First-principles data

Formula & Case & Functional & Remark & Carbon 1s core-level binding-energy shift relative to C bonded to H and 2 C in gaseous aniline, a mean over 5 such atoms [eV] \\
\hline
hydroxylated ($\bar{1}$11) surface of monoclinic HfO$_2$ with 2.3 terminal and 2.3 bridging OH groups per nm² & C atom (bonded to H and 2 C; one of 5 alike) of intact adsorbed aniline, 0.76 nm⁻² coverage & HSE06 ΔSCF on r2SCAN+rVV10 geometries & not checked against measurements & -0.04 \\